Simulation summary

[DFT-r2SCAN] FeNiTe₃ in No. 188: magnetic moment per atom = 0.00 μB per atom
[DFT-r2SCAN] In₄Zn₄La₃ in No. 71: magnetic moment per atom = 0.05 μB per atom
[DFT-r2SCAN] Nb2VTe4 in C2/m: magnetic moment per atom = 0.00 μB per atom
[r2SCAN+U] PuZnO₄ in No. 30: magnetic moment per atom = 0.33 μB per atom
[r2SCAN+U] OsFeTlO₆ in No. 149: magnetic moment per atom = 0.35 μB per atom
[DFT-r2SCAN] Zn₂Pd₈V in No. 12: magnetic moment per atom = 0.00 μB per atom
[r2SCAN+U] Li₃NiAsO₇C in No. 11: magnetic moment per atom = 0.00 μB per atom
[DFT-r2SCAN] Sr2CoN2 in I4/mmm: magnetic moment per atom = 0.00 μB per atom
[DFT-r2SCAN] RhPd4Pt5 in P4/mmm: magnetic moment per atom = 0.36 μB per atom
[DFT-r2SCAN] Ga₃Co₈Fe₄Ge in No. 166: magnetic moment per atom = 1.33 μB per atom
[DFT-r2SCAN] Rh₆La₄O₁₉ in No. 197: magnetic moment per atom = 0.28 μB per atom
[DFT-r2SCAN] GdSrLiS₃ in No. 12: magnetic moment per atom = 0.00 μB per atom